AlPtPr (P-62m) was studied in linear response in r2SCAN, where its electron-phonon mass enhancement parameter λ equals 0.78.
ZnCuBa2 (P63/mmc) was studied in linear response in r2SCAN, where its electron-phonon mass enhancement parameter λ equals 0.49.
Ho3Sr2Se6 (C2/m) was studied in linear response in r2SCAN, where its electron-phonon mass enhancement parameter λ equals 0.20.
Within linear response in r2SCAN, CuZr4Ge (I422) is found to have an electron-phonon mass enhancement parameter λ of 0.84.